First-principles data

PBEsol predicts that a neutral As-on-Ga antisite (site 4 of 6) in In2Ga6P3As5 (P1) (32-atom cell, from the pure elements) has an energy of formation of 2.05 eV.
r²SCAN+rVV10 gives neutral V_{S} (site 4 of 5) in KCr3S5 (C2/m) (36-atom supercell, elemental reference states) (remark: not the ground state) an energy of formation of 3.34 eV.
PBEsol predicts that neutral V_{O} (site 2 of 3) in Ba2LaTi2O7 (I4/mmm) (24-atom supercell, elemental reference states) has an energy of formation of 6.04 eV.
PBEsol gives neutral V_{In} (site 2 of 2) in Au12CuIn3 (Amm2) (32-atom supercell, elemental reference states) an energy of formation of 1.27 eV.
r²SCAN+SOC predicts that neutral V_{Cu} in ZrCuAl2 (P4/mmm) (32-atom supercell, elemental reference states) (remark: doubtful: it includes the strain energy of another functional's geometry) has an energy of formation of 1.71 eV.
PET-OMat-S (machine-learned potential) gives neutral V_{Ni} in IrPdNi2Si2 (P4mm) (24-atom supercell, elemental reference states) an energy of formation of 1.29 eV.
r2SCAN predicts that neutral V_{In} (site 1 of 6) in In6P4AsSb (P3m1) (36-atom supercell, elemental reference states) has an energy of formation of 4.37 eV.
HSE06 gives neutral V_{Sn} in Ca2Pd4InSn (P-3m1) (32-atom supercell, elemental reference states) (remark: doubtful: it includes the strain energy of another functional's geometry) an energy of formation of 2.62 eV.
PBEsol gives neutral V_{As} in Pt5GaAs (P4/mmm) (28-atom supercell, elemental reference states) an energy of formation of 2.96 eV.
r2SCAN gives a neutral C vacancy in Cr4AuGaC2 (P-6m2) (32-atom cell, from the pure elements) an energy of formation of 0.62 eV.
SevenNet-0 (machine-learned potential) gives neutral Se_{i} in SnSSe (R3m) (24-atom supercell, elemental reference states) an energy of formation of 0.96 eV.
r2SCAN predicts that neutral V_{P} (site 6 of 7) in Ta3Nb2Mo2P7 (P3m1) (42-atom supercell, elemental reference states) has an energy of formation of 4.39 eV.
optB88-vdW gives a neutral Zr vacancy (11-fold site) in Zr2Ge (P31m) (27-atom cell, Ge-rich) (remark: doubtful: it includes the strain energy of another functional's geometry) an energy of formation of 2.15 eV.
HSE06 gives a neutral C vacancy in V3C2 (R-3c) (40-atom cell, V-rich) (remark: doubtful: it includes the strain energy of another functional's geometry) an energy of formation of -0.10 eV.
PET-OMat-S (machine-learned potential) predicts that neutral V_{Pt} (site 2 of 5) in MoPt12In3 (P4/mmm) (32-atom supercell, elemental reference states) has an energy of formation of 1.19 eV.
LDA gives a neutral B vacancy (site 2 of 4) in GaB2P3 (P3m1) (48-atom cell, from the pure elements) (remark: doubtful: it includes the strain energy of another functional's geometry) an energy of formation of 3.21 eV.
optPBE-vdW gives neutral v_{Ge} in V6WGe (Pm-3) (32-atom supercell, elemental reference states) (remark: doubtful: it includes the strain energy of another functional's geometry) an energy of formation of 4.41 eV.
r2SCAN predicts that a neutral Sr vacancy (6-fold site) in Sr4Te3 (R-3m) (28-atom cell, Sr-rich) has an energy of formation of 2.91 eV.
PBEsol gives neutral V_{Zn} in YRhZn4 (F-43m) (24-atom supercell, elemental reference states) (remark: doubtful) an energy of formation of 1.58 eV.
r2SCAN gives neutral V_{S} (site 4 of 4) in Pb4Sn3S4Se3 (Cm) (42-atom supercell, elemental reference states) an energy of formation of 2.51 eV.
r2SCAN gives a neutral C vacancy (next to 1 Mo and 3 Ti) in TiMo2SiC4 (P3m1) (32-atom cell, from the pure elements) (remark: doubtful: the cell, or its vacuum, may be too small for this result) an energy of formation of 1.24 eV.
optB88-vdW gives neutral V_{Sr} in SrRuCuO5 (C2/c) (32-atom supercell, elemental reference states) (remark: doubtful: it includes the strain energy of another functional's geometry) an energy of formation of 8.01 eV.
r2SCAN gives a neutral N vacancy in TaVN (P3m1) (27-atom cell, from the pure elements) an energy of formation of 2.94 eV.
PET-OMat-S (machine-learned potential) predicts that neutral V_{Se} in ordered Cd0.5Zn0.5S0.75Se0.25 (P2) (32-atom supercell, elemental reference states) has an energy of formation of 2.67 eV.
PBEsol predicts that a neutral Si vacancy (next to 6 Hf and 3 Ti) in HfTiSi (P31m) (27-atom cell, from the pure elements) has an energy of formation of 4.24 eV.
r²SCAN+rVV10 predicts that neutral V_{O} in K2FeO6I (Fm-3m) (40-atom supercell, elemental reference states) (remark: not the ground state) has an energy of formation of 1.57 eV.
PBEsol predicts that neutral V_{O} (next to 1 Co and 1 Ge) in åkermanite-type Ba2CoGe2O7 (24-atom supercell, elemental reference states) has an energy of formation of 3.58 eV.
LDA gives a neutral Se interstitial in Cs2MnSe2 (Ibam) (30-atom cell, from the pure elements) (remark: not the ground state; doubtful: it includes the strain energy of another functional's geometry) an energy of formation of 0.06 eV.
PBEsol predicts that a neutral Cu interstitial in KAs4O6Br (P6/mmm) (36-atom cell, from the pure elements) has an energy of formation of 2.29 eV.
MACE-MPA-0 (machine-learned potential) gives neutral V_{Te} (next to 3 Cd and 3 Pb) in Pb4CdSTe4 (C2/m) (30-atom supercell, elemental reference states) an energy of formation of 1.25 eV.
optB88-vdW predicts that neutral V_{Bi} (4-fold site) in Bi2OS2 (Cmc21) (30-atom supercell, elemental reference states) (remark: doubtful: it includes the strain energy of another functional's geometry) has an energy of formation of 3.78 eV.
PBEsol predicts that neutral V_{Hf} (next to 12 Al and 4 Hf) in Hf3NbAl8 (R3m) (48-atom supercell, elemental reference states) has an energy of formation of 3.04 eV.